- ThZn4 in I4/mmm: r2SCAN meta-GGA ε″ (interband, 3 eV) 8.6, ε″ (interband, 5 eV) 13
- Ni3CoS4 in P-43m: r2SCAN meta-GGA net magnetization 0.13 T, electron spin polarisation at ε$_F$ 56 %